Computed values

cubic NbMoRuCo [F-43m], +1.2% [111] uniaxial strain
functional: DFT (PBEsol)
mean Fermi speed: 1.862 10⁵ m/s
spin polarization near the Fermi level: -29.37 %
maximum local spin moment: 0.427 Bohr magnetons
magnetocrystalline anisotropy energy (MAE, easy axis positive): -0.003 meV per atom
E_MCA/V (easy axis positive): -0.034 MJ/m³
total energy per atom referenced to zero strain: 0.434 meV per atom

Hf2MnRh [P4/mmm]
functional: DFT-LDA
remark: doubtful
mean Fermi speed: 4.041 10⁵ m/s

MgAl [C2/m]
functional: vdW-DF-cx
remark: doubtful
mean Fermi speed: 10.38 10⁵ m/s

tetragonal ScPt2Zn [P4/mmm]
functional: sX-LDA
remark: doubtful
mean Fermi speed: 9.754 10⁵ m/s

monoclinic CdTeSe2 [C2/m]
functional: optB88-vdW
remark: doubtful
mean Fermi speed: 4.078 10⁵ m/s

Si2BGe [C2/m]
functional: LDA (VWN)
mean Fermi speed: 8.398 10⁵ m/s

hexagonal InSb [P63/mmc], at p = 1 GPa
functional: DFT (PBEsol)
remark: doubtful
mean Fermi speed: 8.938 10⁵ m/s

Au3Sn [Fm-3m]
functional: BEEF-vdW
remark: doubtful
mean Fermi speed: 11.45 10⁵ m/s

tetragonal TiRh, +3% strain along the [001] axis, no transverse cell relaxation
functional: TM
mean Fermi speed: 3.468 10⁵ m/s
total energy per atom referenced to zero strain: 9.944 meV per atom
σ (uniaxial, tension positive): 8.027 GPa

CaAu2 [P6/mmm]
functional: WC
remark: doubtful
mean Fermi speed: 8.846 10⁵ m/s

trigonal CV2 [P-3m1], -1% biaxial strain parallel to (11-20)
functional: HSE06 hybrid DFT
mean Fermi speed: 2.874 10⁵ m/s
total energy per atom referenced to zero strain: 3.225 meV per atom
average in-plane normal stress (+ tensile, − compressive): -5.033 GPa

cubic LaYAl2 [Fm-3m]
functional: HSE06 hybrid DFT
remark: doubtful
mean Fermi speed: 6.729 10⁵ m/s

hexagonal ZrPo [P63/mmc]
functional: N12
mean Fermi speed: 1.808 10⁵ m/s

tetragonal CsO2 [I4/mmm]
functional: DFT (PBEsol)
mean Fermi speed: 1.017 10⁵ m/s

rhombohedral LiZnIn2 [R-3m]
functional: r2SCAN meta-GGA
remark: doubtful
mean Fermi speed: 9.193 10⁵ m/s

cubic In2CuSn [Fm-3m], at p = 4 GPa
functional: DFT-LDA
remark: doubtful
mean Fermi speed: 8.213 10⁵ m/s